Calculated properties

formula & space group & case & functional & magnetic moment per atom [μB/atom] \\
\hline
CaCu5-type LaNi5 & P6/mmm & +1.6% biaxial strain in the (0001) plane & WC & 0.17 \\
CaV$_{2}$F$_{8}$ & I4/mmm & - & r²SCAN & 0.36 \\